Calculations on NbSi (Cmcm, No. 63) with HSE06 (remark: doubtful: it includes the strain energy of another functional's geometry) yield an E_form of -0.67 eV atom⁻¹.
Calculations on Sc2InAl2N5 (R-3m) (-3.6% biaxial strain in the (0001) plane) with PBEsol (remark: without LO-TO splitting) yield a highest phonon wavenumber at q = 0 (without LO–TO splitting) of 760 1/cm.
Calculations on Al5AsP4 (I-4m2, No. 119) with r2SCAN (remark: without LO-TO splitting) yield a highest phonon wavenumber at q = 0 (without LO–TO splitting) of 480 1/cm.
With AM05, we obtain for BaCa2O3 (Immm, No. 71) (on the lattice of BaSr2O3) (remark: without LO-TO splitting) a highest phonon wavenumber at q = 0 (without LO–TO splitting) of 327 1/cm.
Calculations on BeCdSSe (P3m1, No. 156) with r2SCAN yield a lattice constant a of 3.855 Å, a length of lattice vector c of 19.71 Å, a volumetric mass density of 4.564 g/cm3 and an average nearest-neighbor distance of 2.325 Å.
With HSE06, we obtain for hexagonal magnesium boron nitride (-0.75% biaxial strain in the (0001) plane) a calculated smallest valence-to-conduction band gap at the same k-point of 2.681 eV, an energy relative to the unstrained structure of 1.001 meV/atom and an avg. in-plane stress (+ = tension) of -1.756 GPa.
Calculations on AuIn4 (Ccce, No. 68) with HSE06 yield an E_form of -0.13 eV atom⁻¹.
Calculations on Zr2VAl3 (R-3m) (-2.4% uniaxial strain along [0001]) with HSE12s yield a N(E) within ~0.2 eV of E_F of 0.397 states/eV per atom, a spin polarisation in the vicinity of the Fermi level of 27.28 % and a largest local magnetic moment (spin contribution) of 2.242 μ_B.